formula; symmetry; theory; remark; result
ordered Zn0.5Cd0.5SnO3; Cm, monoclinic; SevenNet-l3i5 (machine-learned potential); -; bulk modulus B0 56 GPa
ordered Ga0.5Al0.5Sb; R3m, rhombohedral; optB88-vdW; doubtful: it includes the strain energy of another functional's geometry; E − E(P-4m2 ordering) -1.226 meV/atom